{"formula": "Al₄Cd₃ZnAs₄O₄", "sg": "P1, no. 1", "xc": "HSE06", "mean distance from Cd to its 3 nearest neighbours [Å]": 2.324}